Formula, Symmetry, Case, Theory, Remark, Result
Co2PtNi8, "C2/m, #12", -, HSE06, "doubtful: the cells may be in different spin or electronic states, so their differences needn't come from the stated change", DOS near EF (about ±0.4 eV) 0.366 states/eV per atom; spin polarization near the Fermi level -42.87 %; largest on-site spin moment 2.146 Bohr magnetons
Hf3CrAl3Ge2, "P31m, #157", "neutral missing Al atom (v_{Al}), 27-atom cell", HSE06, -, DOS near EF (about ±0.4 eV) 0.380 states/eV per atom; spin polarization near the Fermi level -22.56 %; total spin moment per cell 5.642 Bohr magnetons; largest on-site spin moment 2.900 Bohr magnetons